First-principles data

Cu/Cu(111), single adatom at an A-type step with alternating Cu and Sb edge atoms
functional: r2SCAN+rVV10
remark: the adatom is metastable, as it's lower once it enters or rearranges the surface; the added element's arrangement is assumed
nearest-neighbour distance to Cu at the foot of the step: 2.38 Å
Bader charge at the step's foot: 0.05 e
absolute value of the Hirshfeld magnetic moment at the step's foot: 0.00 Bohr magnetons